Calculations on the reaction SiH2Cl2(g) → SiHCl2* + H* (dissociative adsorption) at the two atoms of one dimer (bare Si and bare Si) on bromine-passivated (2×1) reconstruction of the silicon (001) surface, outside the reaction site (2.36 nm² surface cell) with r²SCAN+rVV10 yield a TS distance between the two Si atoms that become bonded of 2.88 angstrom, a TS distance between the H and Si atoms that become bonded of 1.62 angstrom, a transition-state interatomic distance of the Si–H bond broken in the reaction of 1.68 angstrom and a lower bound on ν_imag at the transition state of 97 cm^-1.